Simulation summary

compound; symmetry; case; theory; result
V2CGe; P63/mmc; under an applied pressure of 9 GPa; DFT-PBEsol; atomic volume 11.1 A^3/atom
PtNi3Ge2; P4mm; -; vdW-DF-cx; DOS near E_F (about ±0.4 eV) 0.286 states/eV per atom
LaYMn2Co2P4; C222; -; hybrid DFT (HSE06); atomic volume 14.4 A^3/atom
Cs2TlCl3; Immm; -; hybrid DFT (HSE06); computed band gap E_g 5.00 eV
ordered Mo0.5W1.5Ta; Cmm2; -; WC; computed band gap E_g 0.00 eV
Mg2Cd3ZnSe6; P-4m2; -; DFT-PBEsol; bulk modulus 52 GPa
Mg6InSn; P-6m2; -; DFT-PBEsol; bulk modulus 44 GPa
HfZr3S2Se4Te2; Cm; -; DFT (LDA); computed band gap E_g 0.00 eV